DFT results

When the etch step (*Si)2(*SiH)SiF + H2O(g) → (*Si)2SiF(OH) + *SiH2 (H2O breaking the Si-Si dimer bond) on Si(100)-(2×1), with one H on each dimer atom (1.18 nm² cell) is calculated with rev-vdW-DF2//r²SCAN+rVV10 (remark: not checked against measurements), the reactant adsorption energy before reaction (negative means binding) is -0.24 eV and the E(product) − E(separated reactants) is -1.01 eV.

When the reaction SiHCl3(g) → SiHCl2* + Cl* (dissociative adsorption; the two halves go to facing atoms of two dimer rows) at whichever two nearby dimer atoms give the lowest path (bare Si and bare Si) on clean Ge(001)-(2×1) capped with a single atomic layer of Si (2.56 nm² cell) is calculated with rev-vdW-DF2//r²SCAN+rVV10 (remark: not checked against measurements), the reactant adsorption energy (negative if bound) is -0.42 eV, the energy of the product relative to the separated reactants is -1.67 eV and the reaction energy at the most stable site found, from separated reactants to product is -2.20 eV.

When the reaction GeCl2(g) → GeCl2* (addition to dangling bonds; the Ge atom bridges the two sites) at neighbouring atoms of two dimers in one row (bare Ge and bare Ge) on clean Ge(001)-2×1 (2.56 nm² cell) is calculated with RPBE//r²SCAN+rVV10 (remark: not checked against measurements; one of the step's bonds has already formed), the reactant adsorption energy (negative if bound) is -0.03 eV.

When the etch step (*O)3Ge(OH) + HF(g) → (*O)3GeF + H2O(g) (HF replacing OH; Ge in place of the reacting Si atom) on α-cristobalite SiO2(101) slab terminated by 4.9 single Si–OH groups per nm² of surface (1.63 nm² cell) is calculated with HSE06-D3(BJ)//r²SCAN+rVV10 (remark: not checked against measurements), the E_ads of the reactant (negative if bound) is -0.62 eV, the reaction energy from separated reactants to separated products is -0.10 eV, the ΔE (separated reactants → adsorbed products) is -0.77 eV and the E_des of the gaseous product is 0.67 eV.

When the etch step (*N)2(*NH)SiF + H(g) → (*N)2SiF• + *NH2 (H• breaking the Si-N back bond (to *NH), from the N side) on (0001) surface of β-Si3N4 with 6.0 NH2 nm⁻² and 6.0 NH nm⁻² (1.50 nm² cell) is calculated with HSE06-D3(BJ)//r²SCAN+rVV10 with a CCSD(T) cluster correction (remark: not checked against measurements), the reactant adsorption energy before reaction (negative means binding) is -0.01 eV.

We ran r²SCAN+rVV10 on the reaction O-AlMe(OiPr)* + H2O → O-Al(OH)(OiPr)* + CH4 (co-reactant's ligand exchange; following O-H* + AlMe2(OiPr) → O-AlMe(OiPr)* + CH4; the grafted Al is bonded to two O of the surface) on a-InGaZnO4 with 6.9 OH/nm² (1.16 nm² cell) (remark: not checked against measurements; one patch of a glass that a learned potential made) and found that its reactant adsorption energy (negative if bound) is -0.93 eV, its reaction energy from separated reactants to separated products is -1.45 eV, its ΔE_rxn from the separated reactants to the adsorbed products, prior to desorption is -1.63 eV and its ΔE_des of the gaseous product is 0.18 eV.

We ran rev-vdW-DF2//r²SCAN+rVV10 on the reaction O-H* + Ti(OiPr)4 → O-Ti(OiPr)3* + iPrOH (first ligand exchange) on hydroxylated monoclinic HfO2(001) with 7.6×10¹⁴ cm⁻² bridging OH groups (1.06 nm² cell) (remark: not checked against measurements) and found that its reactant adsorption energy (negative if bound) is -2.00 eV, its reaction energy from separated reactants to separated products is -1.59 eV, its overall reaction energy at the best site found, separated reactants to separated products is -1.99 eV, its ΔE_rxn from the separated reactants to the adsorbed products, prior to desorption is -2.15 eV and its ΔE_des of the gaseous product is 0.55 eV.

When the reaction O-H* + GaMe3 → O-GaMe2* + CH4 (first ligand exchange) on hydroxylated wurtzite ZnO(0001) surface with a bridging OH density of 5.6 nm⁻² (1.08 nm² cell) is calculated with ωB97M-V//r²SCAN+rVV10 (remark: not checked against measurements; a more strongly bound state lies off this path; the polar slab has an unscreened field), the reactant adsorption energy (negative if bound) is -1.41 eV.

We ran ωB97M-V//r²SCAN+rVV10 with a CCSD(T) cluster correction on the reaction AlCH3(g) + H* → AlH(CH3)* (insertion in a surface bond) at a surface Si atom at a step's edge on step-and-terrace 4H-SiC(000-1) surface, H-covered, with a step height of one bilayer (2.62 nm² cell) (remark: not checked against measurements) and found that its reactant adsorption energy (negative if bound) is -0.42 eV and its energy of the product relative to the separated reactants is -1.12 eV.

We ran ωB97M-V//r²SCAN+rVV10 on the reaction HfCl4 → HfCl3* + Cl* (dissociative adsorption) on bare InAs(110) surface (1.57 nm² cell) (remark: not checked against measurements) and found that its reactant adsorption energy (negative if bound) is -1.36 eV and its energy of the product relative to the separated reactants is -0.93 eV.

When the reaction Ga(CH3)3(g) → Ga(CH3)2* + CH3* (dissociative adsorption) at two atoms of one trimer (bare As and bare As) on clean GaAs(111)B-2×2 (1.66 nm² cell) is calculated with ωB97M-V//r²SCAN+rVV10 (remark: not checked against measurements), the reactant adsorption energy (negative if bound) is -0.56 eV and the reaction energy at the most stable site found, from separated reactants to product is -0.97 eV.

When the reaction H2(g) + Cl* → H* + HCl(g) (exchange with a surface group; the two bonds swap partners) at a surface Si atom on Si(001)-(2×1)-Cl surface, one P atom located just below the surface reaction site (2.36 nm² cell) is calculated with r²SCAN+rVV10 (remark: not checked against measurements), the reactant adsorption energy (negative if bound) is -0.03 eV, the reaction energy from separated reactants to separated products is 0.79 eV, the ΔE_rxn from the separated reactants to the adsorbed products, prior to desorption is 0.63 eV and the ΔE_des of the gaseous product is 0.16 eV.